First-principles data

* Sr2MgIr3Sb4 (C222): r²SCAN DOS near E_F (about ±0.4 eV) 0.478 states/eV per atom
* V3Co13 intermetallic (Amm2): r²SCAN (remark: doubtful) DOS near E_F (about ±0.4 eV) 0.875 states/eV per atom, spin polarisation of the electronic states near the Fermi level -38.34 %, largest local magnetic moment (spin contribution) 1.933 μB